First-principles data

| crystal | system | functional | remark | core-level C 1s binding-energy shift (relative to C bonded to 3 H and C in gaseous MeCHO) [eV] |
|---|---|---|---|---|
| non-crystalline SiO₂ carrying 4.1 OH per nm² of surface | C atom (in a molecule with no bond to the surface; bonded to 3 H and C) of intact adsorbed MeCHO, coverage 0.69 per nm² | PBEsol ΔSCF on r2SCAN+rVV10 geometries | not checked against measurements; one small patch, and a learned potential made the glass; the surface is metastable, as it has a lower form; at best metastable, as a reacted form is lower | -0.22 |